{"compound": "ruthenium monoaluminide", "space_group": "#221", "system": "B atoms dispersed at random in the lattice interstices, 2.8 defects per 100 lattice sites", "method": "PBEsol", "root-mean-square displacement of the atoms from their lattice sites [Å]": 0.13, "largest principal strain against the perfect crystal at equal volume (in any cell, uncertain by up to 2 points) [%]": 0.4, "mean number of Al neighbors of an interstitial": 2, "mean number of Ru neighbors of an interstitial": 4}